Compound & Symmetry & Functional & Result \\
\hline
monoclinic Y$_3$LuSi$_6$N$_8$O$_6$ & Cm & GGA-PBEsol & ρ 4.872 g/cm^3; mean nearest-neighbor separation 1.793 angstrom; a 10.69 angstrom; b-axis lattice constant 10.71 angstrom; c lattice constant 4.871 angstrom; cell angle beta (conventional cell) 90.11 deg \\
LuPb2TaO6 & P4/mmm & r²SCAN & ρ 10.03 g/cm^3; mean nearest-neighbor separation 2.177 angstrom; a 4.156 angstrom; c lattice constant 8.301 angstrom; average distance from the Ta site to its 2 nearest neighbors 1.937 angstrom \\
tetragonal KScHf$_2$O$_6$ & P4/mmm & GGA-PBE & ρ 6.543 g/cm^3; mean nearest-neighbor separation 2.193 angstrom; a 4.072 angstrom; c lattice constant 8.222 angstrom; average distance from the Hf site to its 6 nearest neighbors 2.062 angstrom \\
tetragonal ordered HgSe$_{0.5}$Te$_{0.5}$ & P$\bar{4}$m2 & GGA-PBE & ρ 7.463 g/cm^3; mean nearest-neighbor separation 2.774 angstrom; a 4.580 angstrom; c lattice constant 6.446 angstrom; average distance from the Hg site to its 4 nearest neighbors 2.801 angstrom \\